According to r2SCAN on r2SCAN+rVV10 geometries, the adsorbed product of the step O-H* + SiH(NMe2)3 → O-Si(NMe2)3* + H2 on α-cristobalite SiO2(101) slab with single (Q3) silanols at a coverage of 4.9 nm⁻² (0.61 nm⁻² coverage) (remark: the product may have lower forms) has a shift of the vacuum level by the adsorbate (relative to the adsorbate-free surface) of -0.57 eV.
At the PBE0-D3(BJ)//ωB97X-D3(BJ) level, the gas-phase dissociation PMe2(NHMe) → PMe2 + NHMe (remark: not checked against measurements) shows a bond dissociation energy at 0 K of 3.06 eV.
At the r2SCAN+rVV10 level, the reaction SiCl2(g) → SiCl2* (addition to dangling bonds; the Si atom bridges the two sites) at the two atoms of the upper terrace's last dimer (bare Si and bare Si) on clean silicon (001) 2×1 surface with SB steps of the rebonded type (slab model with a 4.73 nm² lateral cell) (remark: the steps were kept buckled, though a level form with spins is lower in some methods) shows a length of the new Si-Si bond in the product (shorter of two) of 2.32 Å and a length of the new Si-Si bond in the product (longer of two) of 2.32 Å.
According to ωB97M-V//ωB97X-D3(BJ), the gas-phase reaction CHFI⁻ → CFI⁻ + H (remark: not checked against measurements) has a dissociation energy at 0 K of 3.33 eV.
According to ωB97M-V/SMD//B3LYP-D4 with no outer waters, the reaction [Cu(H2O)4]⁺ + C4H5NO4²⁻ ⇌ [Cu(C4H5NO4)(H2O)]⁻ + 3 H2O in aqueous solution (ligand, in any protonation state: L-aspartate) (remark: this method missed its lab check; the method's mean absolute error on like measurements is 8.1 log units) has a log10 of the binding constant at 25 °C of 12.8 and a standard Gibbs energy of reaction at 25 °C of -73.1 kJ/mol.
According to PBEsol, 7 atomic layers of N-terminated rocksalt TaN(111) between CsCl-type IrAl(110) leads (bottom/middle/top, surface cell ratio 8:12:8, ε_max = 3.2%, in-plane rotation of close-packed rows between adjacent crystals 7° (lower interface), 7° (upper interface)) (remark: the same calculation in r2SCAN missed its lab check; an idealized interface; a layer is distorted or partly rebuilt; a lower structure may exist) has a work of adhesion (between the TaN and the upper IrAl) of 1.88 J/m².
According to PBEsol on rescaled r2SCAN geometries, interstitial H in RuO2 [P42/mnm] (under 1 bar of H2, if no compound forms) (remark: not checked against measurements; run without spin, though r2SCAN would give the crystal moments) has a log10 of the solubility in H atoms per host atom (100 °C) of -2.5, a log10 of the solubility in H atoms per host atom (400 °C) of -2.9 and a log10 of the solubility in H atoms per host atom (800 °C) of -3.1.
According to r2SCAN+rVV10, the reaction SiH2Cl* → SiH2* + Cl* (further dissociation; following SiH2Cl2 → SiH2Cl* + Cl*; the grafted Si is bonded to three Rh of the surface) on bare Rh(111) (0.99 nm² cell) (remark: r2SCAN+rVV10's magnetism here may be an artefact) has a zero-point correction to the activation barrier (from the start of the path) of -0.02 eV and a zero-point correction to the reaction energy of -0.02 eV.